DFT results

| compound | space group | functional | V/N [Å³ per atom] |
|---|---|---|---|
| Sb₄Se₃Te₃ | Pm | PBE+D3(BJ) | 29.2 |